At the RPBE//r²SCAN+rVV10 level, the etch step (*Si)(*SiH)Si(OH)2 + H2O(g) + H2O(g) → (*Si)Si(OH)3 + *SiH2 + H2O(g) (H2O breaking the Si-Si chain bond, with a second H2O as the proton's relay; once the site has reacted with 1 H2O) on Si(110) with a single hydrogen atom chemisorbed on each first-layer silicon atom (lateral cell size: 1.25 nm²) (remark: r2SCAN+rVV10 missed its lab check on barriers) shows an activation energy Ea with respect to the adsorbed reactant state of 2.33 eV, a transition-state energy relative to the separated reactants of 1.91 eV and a reverse barrier from the adsorbed products of 1.37 eV.